Computed values

Within PBEsol, tetragonal Mn2CoAuSb2 in P-4m2, No. 115 is found to have a computed bandgap energy of 0.00 eV.
Within HSE06, monoclinic Ba2La2Cu2Se3S3 in Pm, No. 6 (+4.5% biaxial strain in the (001) plane, other dimensions held) is found to have a computed bandgap energy of 1.95 eV.
Ag3Cu5 in P2/m (+1.5% biaxial strain in the (001) plane) was studied in HSE06, where its computed bandgap energy equals 0.00 eV.
Measurements on Mg2SiO4 (forsterite, Pnma) find an optical gap of 7.5 eV (single crystal, onset of absorption, possibly excitonic, band gap may be higher, optical transmission). modified spinel Mg2SiO4 was studied in LDA, where its computed bandgap energy equals 4.80 eV.